{"compound": "CoMn₂NiP₂", "space_group": "Pmn2₁", "method": "MACE-MPA-0 (machine-learned potential)", "E_f [eV/atom]": -0.64}
{"compound": "Cs2CuNbSe4", "space_group": "Fddd", "method": "DFT-PBEsol", "E_f [eV/atom]": -0.97}
{"compound": "ordered Sn₀.₅Si₀.₅", "space_group": "Imm2", "method": "DFT-PBEsol", "remark": "doubtful: it includes the strain energy of another functional's geometry", "E_f [eV/atom]": 0.20}
{"compound": "AlCCrTi", "space_group": "P3̄m1", "method": "MACE-MPA-0 (machine-learned potential)", "E_f [eV/atom]": -0.48}
{"compound": "LaNbO₈Si₂", "space_group": "I4̄m2", "method": "MACE-MPA-0 (machine-learned potential)", "E_f [eV/atom]": -2.92}
{"compound": "vanadium disulfide (VS₂)", "space_group": "P3̄m1", "method": "DFT (LDA)", "E_f [eV/atom]": -1.07}
{"compound": "Al₂P₃Sc", "space_group": "P6̄m2", "method": "DFT-PBEsol", "remark": "doubtful: it includes the strain energy of another functional's geometry", "E_f [eV/atom]": -0.72}
{"compound": "ordered Mg₀.₂₅Cd₀.₂₅Zn₀.₅O", "space_group": "P3m1", "method": "SevenNet-l3i5+D3(BJ) (machine-learned potential)", "E_f [eV/atom]": -1.62}
{"compound": "O₈Sn₃Ti", "space_group": "R3̄", "method": "DFT-PBEsol", "E_f [eV/atom]": -2.00}
{"compound": "millerite (nickel(II) sulfide)", "space_group": "R3m", "method": "DFT-PBE", "E_f [eV/atom]": -0.37, "experiment": "formation enthalpy = -82 kJ/mol, or -0.425 eV/atom (millerite, 298.15 K)"}
{"compound": "Pt₅Y", "space_group": "P6/mmm", "method": "DFT-r2SCAN", "remark": "doubtful: it includes the strain energy of another functional's geometry", "E_f [eV/atom]": -0.75}
{"compound": "ordered Zr₀.₅Ti₀.₅Re₂", "space_group": "P6₃mc", "method": "DFT-r2SCAN", "E_f [eV/atom]": -0.33}
{"compound": "BiGeSbTe₄", "space_group": "R3m", "method": "SevenNet-l3i5 (machine-learned potential)", "remark": "doubtful: it includes the strain energy of another functional's geometry", "E_f [eV/atom]": -0.15}
{"compound": "Ag₃Pd", "space_group": "I4/mmm", "method": "DFT-PBE", "E_f [eV/atom]": -0.05}
{"compound": "ordered W₀.₅Mo₀.₅Si₂", "space_group": "Cmme", "method": "PET-OMat-S (machine-learned potential)", "E_f [eV/atom]": -0.41}
{"compound": "ReRuTi₂", "space_group": "Fm3̄m", "method": "DFT-PBE", "E_f [eV/atom]": -0.56}
{"compound": "Ni2GeSi", "space_group": "P21", "method": "DFT-PBE", "E_f [eV/atom]": -0.26}
{"compound": "CdPb₃Se₅Zn", "space_group": "Cm", "method": "AM05", "remark": "doubtful: it includes the strain energy of another functional's geometry", "E_f [eV/atom]": -0.49}
{"compound": "Sc2PBrCl2", "space_group": "P4/mmm", "method": "PBE+rVV10L", "remark": "doubtful: it includes the strain energy of another functional's geometry", "E_f [eV/atom]": -1.56}
{"compound": "aluminum chloride (AlCl₃)", "space_group": "C2/m", "method": "PET-OMat-S+D3(BJ) (machine-learned potential)", "E_f [eV/atom]": -1.83, "experiment": "formation enthalpy = -704.2 kJ/mol (298.15 K)"}
{"compound": "ordered Sc₀.₅In₀.₂₅Ga₀.₂₅N", "space_group": "I4/mmm", "method": "MACE-MPA-0 (machine-learned potential)", "E_f [eV/atom]": -0.86}
{"compound": "C₃NbTa₂", "space_group": "P3̄m1", "method": "PET-OMAD-S (machine-learned potential)", "E_f [eV/atom]": -0.67}
{"compound": "NbSn₂", "space_group": "Fddd", "method": "DFT (LDA)", "remark": "doubtful: it includes the strain energy of another functional's geometry", "E_f [eV/atom]": -0.15}
{"compound": "ordered Hf₀.₅Ti₀.₅Si₂", "space_group": "Amm2", "method": "vdW-DF", "remark": "doubtful: it includes the strain energy of another functional's geometry", "E_f [eV/atom]": -0.37}
{"compound": "Ba₄O₁₂RuSn₂Ti", "space_group": "I4/mmm", "method": "DFT-PBE", "E_f [eV/atom]": -2.33}
{"compound": "hexagonal WSi2", "space_group": "P6222", "method": "DFT-r2SCAN", "remark": "doubtful: it includes the strain energy of another functional's geometry", "E_f [eV/atom]": -0.23, "experiment": "WSi2 (I4/mmm): formation enthalpy = -22.168 kcal/mol (298 K)"}
{"compound": "B2 ZrRu", "space_group": "Pm-3m", "method": "MACE-MPA-0 (machine-learned potential)", "E_f [eV/atom]": -0.64, "experiment": "formation enthalpy = -150 kJ/mol, or -0.79 eV/atom (calorimetry)"}
{"compound": "L10 FeNi", "space_group": "P4/mmm", "method": "AM05", "remark": "doubtful: it includes the strain energy of another functional's geometry", "E_f [eV/atom]": -0.06}
{"compound": "WMoTe4", "space_group": "C2/m", "method": "PBE+D3(BJ)", "E_f [eV/atom]": -0.17}
{"compound": "Al₂As₃B₃GaN₃", "space_group": "P6̄2m", "method": "optB88-vdW", "E_f [eV/atom]": -0.18}
{"compound": "GeSb₂Se₄", "space_group": "R3m", "method": "MACE-MPA-0 (machine-learned potential)", "remark": "doubtful: it includes the strain energy of another functional's geometry", "E_f [eV/atom]": -0.23}
{"compound": "WReS4", "space_group": "Cm", "system": "sheet, 1 layer", "method": "SevenNet-l3i5 (machine-learned potential)", "remark": "doubtful: it includes the strain energy of another functional's geometry", "E_f [eV/atom]": -0.64}